Calculated properties

compound; symmetry; experiment; functional; result
HgTlLiO3; #12; -; hybrid DFT (HSE06); computed least direct gap 1.19 eV
CeTh2O6; Immm; -; hybrid DFT (HSE06); computed least direct gap 3.51 eV
NiBaO2; #63; -; hybrid DFT (HSE06); computed least direct gap 3.72 eV
Cs2LiAlCl6; Fm-3m; -; hybrid DFT (HSE06); "computed least direct gap 5.35 eV; density 3.26 g/cm³; energy above competing phases 67 meV/atom"
CsRbPo2O5; Amm2; -; DFT (r2SCAN); computed least direct gap 0.89 eV
TaMg3ON3; #8; -; hybrid DFT (HSE06); "computed least direct gap 2.07 eV; computed band gap with spin-orbit coupling 1.96 eV"
LiTiON; Pmmn; -; hybrid DFT (HSE06); computed least direct gap 1.67 eV
GaBr3; P21/c; GaBr3 (orthorhombic): density = 3.69 g/cm³ (298 K); HSE06+D3; "computed least direct gap 4.48 eV; density 4.09 g/cm³; energy above competing phases -181 meV/atom"
CaNaBN2; #107; -; DFT (r2SCAN); computed least direct gap 2.58 eV
RhAsS; #198; -; hybrid DFT (HSE06); computed least direct gap 2.25 eV
Li2Ca2C3O9; #1; -; DFT (r2SCAN); computed least direct gap 6.03 eV
Cd2PCl2; #14; -; hybrid DFT (HSE06); computed least direct gap 2.48 eV
cesium bromate; #160; -; hybrid DFT (HSE06); computed least direct gap 5.63 eV
Be3ZnSe4; #121; -; hybrid DFT (HSE06); computed least direct gap 3.54 eV
Pb2SeI2; #164; -; hybrid DFT (HSE06); computed least direct gap 1.86 eV
LuBa3Sb2O9; #71; -; PBE0; "computed least direct gap 3.85 eV; density 7.30 g/cm³"
PZT 50/50; #146; -; hybrid DFT (HSE06); "computed least direct gap 4.31 eV; density 5.66 g/cm³; energy above competing phases 28 meV/atom"
Au2ThP2; #164; -; hybrid DFT (HSE06); computed least direct gap 1.06 eV
MoCa2N3; #2; -; r²SCAN+rVV10; computed least direct gap 1.22 eV
FeKSe2; #15; -; hybrid DFT (HSE06); computed least direct gap 2.24 eV
BiSF; Pnma; -; hybrid DFT (HSE06); computed least direct gap 2.80 eV
NaAlTe2; I4/mcm; -; hybrid DFT (HSE06); computed least direct gap 2.06 eV
SnCa2AsBr5; #156; -; hybrid DFT (HSE06); computed least direct gap 1.95 eV
potassium tritelluride; #62; -; hybrid DFT (HSE06); computed least direct gap 1.52 eV